Calculated properties

With Slack's formula on r²SCAN+U's elastic constants, we obtain for Ba10HgPtV6O24 [P3] a lattice thermal conductivity at 300 K by Slack's formula of 0.8 W/(m K).